Calculated properties

| Crystal | Symmetry | Case | Functional | Remark | Result |
|---|---|---|---|---|---|
| (NH₂ + H)/AlN(10-10) at a coverage of one NH₂ on each surface Al and one H on each surface N | - | reaction N-H* + Si2Cl6 → N-Si(SiCl3)Cl2* + HCl (first ligand exchange; SiCl3 = trichlorosilyl), simulation cell of area 0.93 nm² | r2SCAN+rVV10 | - | zero-point energy correction to the adsorption energy before reaction 0.07 eV; ΔZPE (separated reactants → separated products) -0.12 eV |
| O vacancy with 2 of its neighboring O swapped for 2 N, near the a-HfO₂/a-In₂O₃ interface | - | 1.0 Å from interface 1 on the amorphous HfO₂ side | HSE06 | one site in one model; one charge is only metastable; involves a charge at which two N have bonded as N2 or its anion; the defect moves or rebonds away from this site; includes a wider rearrangement of the stack; an unsure charge correction; its depth differs with its charge; this method missed its lab check | (+5/+2) charge transition level above the VBM of amorphous In₂O₃ 2.69 eV |
| gaseous SiCpF3 | - | name: (cyclopentadienyl)trifluorosilane | CCSD(T)//ωB97X-D3(BJ) | not checked against measurements | vertical ionization energy 9.22 eV; adiabatic ionization energy 8.83 eV |
| amorphous In-Ga-Zn-O (In:Ga:Zn = 1:3:2) | - | Ga atom (bonded to 4 O; 3.55 Å from the defect) at an O vacancy (charge +2; the missing O was bonded to 3 Ga; nearest metals Ga at 1.9 Å, Ga at 2.1 Å, Ga at 2.4 Å, Ga at 3.3 Å and Ga at 3.3 Å) | r2SCAN | not checked against measurements; a learned potential made the glass; includes a lasting rearrangement of the glass; without the cell's charged background, about 0.2 eV higher per unit of positive charge; with the core hole its sign may differ | initial-state Ga 1s core-level shift (CLS) from the mean Ga binding energy in the defect-free film -0.18 eV; initial-state gallium 1s core-electron binding energy minus that of the same atom without the defect -0.23 eV |
| gas-phase abstraction pathway from RhH(CO)₄ + NH₂ to Rh(CO)₄ + NH₃ | - | - | CCSD(T)//ωB97X-D3(BJ) | the same calculation in ωB97M-V missed its lab check on transition metals' reaction enthalpies | H(products) − H(reactants) at 298 K -153.9 kJ mol⁻¹ |
| CH₃ on Me-amd-precovered Ir(111) (2.5 Me-amd/nm²) | - | 1.61 nm² cell, Me-amd: N,N'-dimethylacetamidinate | optB88-vdW//rev-vdW-DF2 | the same calculation in rev-vdW-DF2 missed its lab check on clean surfaces; the clean surface's cell may differ in width | ΔE_ads relative to the clean surface (positive = weaker adsorption) -0.01 eV |
| Os | P63/mmc | free-standing 0.65 nm thick (0001) film, 3 atomic layers, with 7.7 H atoms/nm² adsorbed in an ordered layer on the top face, 300 K, current along [11-20] | r2SCAN | not checked against measurements | ballistic conductance per unit width at E − E_F = -0.2 eV 8.69 G₀/nm; ballistic conductance per unit width at E − E_F = -0.1 eV 9.51 G₀/nm; ballistic conductance per unit width at E − E_F = +0.1 eV 10.3 G₀/nm; ballistic conductance per unit width at E − E_F = +0.2 eV 10.7 G₀/nm |
| hydroxylated alpha-phase Al₂O₃(1-102) carrying 4.1 on-top OH and 4.1 bridging OH per nm² | - | etch step HF(g) → F (on 1 Al) + H (on 1 O) (HF splitting its H-F bond, starting over Al and O), in-plane cell area of 1.22 nm² | HSE06-D3(BJ)//r2SCAN+rVV10 | - | theoretical band gap of the thin slab before the reaction step, including surface states 6.15 eV; slab valence band maximum (VBM) including surface states, relative to vacuum, before reaction -7.38 eV; E_LUMO − E_vac of the slab before reaction -1.23 eV; theoretical HOMO–LUMO gap of the thin slab with the reaction products adsorbed, including surface states 6.07 eV |